DFT results

compound  method  remark  result
amorphous ITO (In:Sn = 57:43)  r2SCAN with HSE06's shift  a learned potential made the glass  calculated Tauc band gap 2.08 eV; optical constant n at 633 nm 2.115
amorphous Se-Sb-Ge (35 at.% Sb and 15 at.% Ge, balance Se)  r2SCAN with HSE06's shift  a learned potential made the glass; this method failed a lab check: Tauc gap, between like materials  calculated Tauc band gap 0.884 eV
amorphous Se-Ge-Sb-Si (37 at.% Ge, 10 at.% Sb and 7 at.% Si, balance Se)  r2SCAN+D3  a learned potential made the glass  energy of formation per atom -0.119 eV/atom
amorphous ITZO (In:Sn:Zn = 62:24:14)  r²SCAN  a learned potential made the glass  static dielectric constant 15.8
amorphous silicon magnesium aluminum oxide (Si$_{0.66}$Mg$_{0.19}$Al$_{0.15}$O$_{1.735}$)  r2SCAN with HSE06's shift  a learned potential made the glass  calculated Tauc band gap 6.54 eV; optical constant n at 633 nm 1.528
amorphous gallium tin oxide (Ga$_{0.74}$Sn$_{0.26}$O$_{1.63}$)  r²SCAN  a learned potential made the glass  static dielectric constant 13.7
amorphous IGTO (Sn:In:Ga = 73:16:11)  r²SCAN  a learned potential made the glass  static dielectric constant 14.1
amorphous silicon yttrium oxide (Si$_{0.64}$Y$_{0.36}$O$_{1.82}$)  r2SCAN+rVV10  a learned potential made the glass  ρ 3.434 g/cm³; Young modulus 85.3 GPa; cation coordination number (mean) 4.91; mean bond length 1.958 Å; ΔE$_{form}$ -3.28 eV/atom
Fe-Co-B glass (33 at.% Co and 10 at.% B, balance Fe)  r²SCAN  a learned potential made the glass  ρ 7.867 g/cm³; average CN 12.5; mean bond length 2.513 Å; ΔE$_{form}$ 0.0496 eV/atom
amorphous calcium silicon oxide (Ca$_{0.5}$Si$_{0.5}$O$_{1.5}$)  r²SCAN  a learned potential made the glass  static dielectric constant 8.79
amorphous silicon-boron-nitrogen-hydrogen (23 at.% Si, 42 at.% B, 12 at.% N and 23 at.% H, ρ = 1.703 g/cm³)  r2SCAN+rVV10  a learned potential made the glass  Young modulus 77.5 GPa; average CN 4.51; mean bond length 1.875 Å; ΔE$_{form}$ -0.105 eV/atom; pressure (−Tr(σ)/3) -1.5 GPa
a-Si<sub>25.5</sub>Na<sub>4.3</sub>B<sub>2.8</sub>P<sub>2.8</sub>O<sub>64.5</sub>  r2SCAN with HSE06's shift  a learned potential made the glass  calculated Tauc band gap 7.02 eV; optical constant n at 633 nm 1.468
amorphous In54Sn24Hf17Al5 oxide  r²SCAN  a learned potential made the glass  static dielectric constant 16.0
amorphous Ge32Sn14As11Te43  r2SCAN with HSE06's shift  a learned potential made the glass; this method failed a lab check: Tauc gap, between like materials  calculated Tauc band gap 0.452 eV
amorphous Ge31As25Sb13Te31  r2SCAN+rVV10  a learned potential made the glass  ρ 5.488 g/cm³; Young modulus 32.8 GPa; average CN 3.06; mean bond length 2.635 Å; ΔE$_{form}$ 0.0769 eV/atom
amorphous ZTO (Zn:Sn = 64:36)  r2SCAN with HSE06's shift  a learned potential made the glass  optical constant n at 633 nm 2.105
amorphous Hf$_{19.3}$Ba$_{9.3}$Si$_7$Zr$_{3.1}$O$_{47.8}$N$_{13.5}$  r2SCAN+rVV10  a learned potential made the glass  ρ 6.894 g/cm³; Young modulus 95.0 GPa; cation coordination number (mean) 5.91; mean bond length 2.277 Å; ΔE$_{form}$ -3.04 eV/atom
amorphous Y-Hf-O (cation ratio Y:Hf = 86:14)  r2SCAN+rVV10  a learned potential made the glass  ρ 5.689 g/cm³; Young modulus 113 GPa; cation coordination number (mean) 6.10; mean bond length 2.258 Å; ΔE$_{form}$ -3.81 eV/atom
amorphous zinc gallium germanium oxide (Zn$_{0.61}$Ga$_{0.32}$Ge$_{0.07}$O$_{1.23}$)  r2SCAN+rVV10  a learned potential made the glass  ρ 5.247 g/cm³; Young modulus 90.3 GPa; cation coordination number (mean) 4.21; mean bond length 1.932 Å; ΔE$_{form}$ -1.73 eV/atom
amorphous Ta53Si25Sr22 oxide  r²SCAN  a learned potential made the glass  static dielectric constant 12.7
amorphous Ge-Se-Si (36 at.% Se and 14 at.% Si, balance Ge)  r2SCAN with HSE06's shift  a learned potential made the glass  optical constant n at 1550 nm 3.869
amorphous zinc indium aluminum oxide (Zn$_{0.54}$In$_{0.31}$Al$_{0.15}$O$_{1.23}$)  r²SCAN  a learned potential made the glass  static dielectric constant 12.8
amorphous Si$_{0.787}$N$_{0.213}$:H (11 at.% H, 2.304 g/cc)  r²SCAN  a learned potential made the glass  static dielectric constant 13.4
amorphous Hf$_{26.8}$Sc$_{8.9}$O$_{59.2}$N$_{5.1}$  r2SCAN with HSE06's shift  a learned potential made the glass  calculated Tauc band gap 4.26 eV; optical constant n at 633 nm 2.169